Simulation summary

When Zr6CuBi2 (P-62m, #189) is calculated with DFT-r2SCAN, the ρ(300 K) is 60.2 micro-ohm cm.
When Na2FeAlSi4O12 (C2, #5) is calculated with r2SCAN+U, with HSE06's ε∞, the highest Γ-point phonon frequency including LO–TO splitting is 1169 cm^-1.